Computed values

ZnTe (zinc telluride) in F-43m, no. 216 / r²SCAN / bulk modulus: 50 GPa [measured: bulk modulus = 50.9 GPa]
Ta4GaC2 in Cmcm, no. 63 / GGA-PBEsol / bulk modulus: 252 GPa
Ru2O5 in C2/c, no. 15 / r²SCAN / bulk modulus: 170 GPa
RbNa(OH)2 in I4/mcm / r²SCAN+rVV10 / bulk modulus: 32 GPa